GGA-PBEsol gives TaNbV2O10 (Pm) a V/N of 12.4 A^3/atom.
SevenNet-0 (machine-learned potential) predicts that FeTi2S2Se2 (C2/m, monoclinic) has a V/N of 17.5 A^3/atom.
r2SCAN meta-GGA gives CsTaS3 (P63mc, hexagonal) ((0001) biaxial strain, ε = -2%) a V/N of 27.7 A^3/atom.
PET-OMat-S (machine-learned potential) predicts that YbZnS2 (R-3m) (remark: doubtful: it relaxed to a cell whose proportions differ from the given one's by over 8%) has a V/N of 20.7 A^3/atom.